Simulation summary

Task: estimate the HSE06 result for the (100) facet of tetragonal Zn₃Se₂Te (space group I4̄m2) (t_film = 6.1 Å).
Answer: electron affinity 3.37 eV

Q: What does PBEsol give for the (0001) facet of hexagonal magnesium boron nitride (space group P6₃/m) (t_film = 11.2 Å)?
A: The electron affinity is 2.95 eV.

Task: estimate the HSE12s result for the (100) facet of monoclinic BaAg₂SiS₂Te₂ (space group C2) (t_film = 10.7 Å).
Answer: electron affinity 3.52 eV

Q: What does r²SCAN+D4+SOC give for the (11-20) surface of LaOH (space group R-3m) (8.0 Å film)?
A: The electron affinity is 1.04 eV.

Task: estimate the r2SCAN result for the (100) facet of monoclinic KBiO₂ (space group C2/c) (t_film = 9.6 Å).
Answer: electron affinity 3.02 eV

Task: estimate the LDA result for a freestanding sheet of triclinic ZrS₂IBr (space group P1̄) (2 layers thick).
Answer: electron affinity 4.70 eV

Task: estimate the HISS result for the (100) surface of BaLaFeO4 (space group I4mm) (5.6 Å film) (remark: doubtful: this k-mesh is coarse for a metal).
Answer: electron affinity 1.92 eV

Q: What does SOGGA give for the (001) facet of monoclinic In₂ZrCl₆ (space group C2/m) (t_film = 17.2 Å)?
A: The electron affinity is 4.16 eV.

Task: estimate the mBEEF result for the (100) facet of triclinic CdHg₂SeO₆ (space group P1̄) (t_film = 11.9 Å).
Answer: electron affinity 5.63 eV

Q: What does HSE06 give for the (112̄0) facet of rhombohedral Ga₃AlP₃Sb (space group R3m) (t_film = 9.9 Å)?
A: The electron affinity is 4.14 eV.

Q: What does r2SCAN give for the (110) facet of cubic K₂NaIrH₆ (space group Fm3̄m) (t_film = 5.7 Å)?
A: The electron affinity is 1.46 eV.

Q: What does HSE06 give for the (112̄0) facet of rhombohedral B₂PSb (space group R3m) (t_film = 6.9 Å)?
A: The electron affinity is 4.48 eV.

Q: What does HSE06 give for the (010) facet of monoclinic alumina (space group P2₁/c) (t_film = 12.0 Å)?
A: The electron affinity is 3.39 eV.
In experiments on Al2O3 (phase not stated), the electron affinity is 1.92 eV.

Q: What does v2-sregTM give for the (001) facet of monoclinic CsTeSe₃ (space group P2₁/c) (t_film = 19.6 Å)?
A: The electron affinity is 3.06 eV.

Task: estimate the HSEsol result for a freestanding sheet of trigonal Hf₃S₄Se₂ (space group P31m) (3 layers thick) (remark: doubtful).
Answer: electron affinity 4.95 eV

Q: What does r2SCAN give for the (110) surface of Mg2STe (space group I-42d) (4.3 Å film)?
A: The electron affinity is 2.77 eV.